DFT results

Task: estimate the r2SCANh result for Mg substituting for Zn (site 1 of 4) in Cd3Zn4O7 [Cm] (1 in 12).
Answer: theoretical largest energy gap near the Fermi level 1.040 eV and theoretical energy of the lowest unoccupied state relative to the highest occupied state 1.040 eV

Task: estimate the DFT-PBEsol result for VLi3OF5 [P1, No. 1].
Answer: theoretical largest energy gap near the Fermi level 3.274 eV and theoretical energy of the lowest unoccupied state relative to the highest occupied state 1.104 eV

Q: What does r2SCAN+rVV10 give for Pd on the Rh site in RhAgF4 [Cmmm, No. 65] (x_Pd = 12.5%)?
A: The theoretical largest energy gap near the Fermi level is 0.237 eV and the theoretical energy of the lowest unoccupied state relative to the highest occupied state is 0.196 eV.

Task: estimate the r2SCAN+rVV10 result for Ru on the S site (site 8 of 8) in AsS2 [P21, No. 4] (1 of 16 replaced) (remark: doubtful: the moment doesn't fit the electron count, so bands are partly filled on this k-mesh).
Answer: theoretical largest energy gap near the Fermi level 0.386 eV and theoretical energy of the lowest unoccupied state relative to the highest occupied state 0.000 eV

Q: What does DD-r2SCANH give for a neutral Rb interstitial in Cs2RbAlCl6 [Fm-3m] (30-atom cell)?
A: The theoretical largest energy gap near the Fermi level is 4.692 eV, the theoretical energy of the lowest unoccupied state relative to the highest occupied state is 2.878 eV, the total spin moment ms of the cell is 1 μ_B and the highest spin magnetic moment among all atomic sites is 0.475 μ_B.

Q: What does DFT (LDA) give for SnZnTl2Se4 [I-42m, No. 121]?
A: The theoretical largest energy gap near the Fermi level is 0.343 eV and the theoretical energy of the lowest unoccupied state relative to the highest occupied state is 0.343 eV.

Task: estimate the hybrid DFT (HSE06) result for Al substituting for Ge in Ba2GeP2 [P21/c] (1 in 8).
Answer: theoretical largest energy gap near the Fermi level 0.561 eV, theoretical energy of the lowest unoccupied state relative to the highest occupied state 0.561 eV, total spin moment ms of the cell 1 μ_B and highest spin magnetic moment among all atomic sites 0.094 μ_B

Task: estimate the hybrid DFT (HSE06) result for Bi on the Te site (4-fold site) in Hg3Cd3Se2Te4 [P1, No. 1] (1 of 8 replaced).
Answer: theoretical largest energy gap near the Fermi level 0.417 eV and theoretical energy of the lowest unoccupied state relative to the highest occupied state 0.000 eV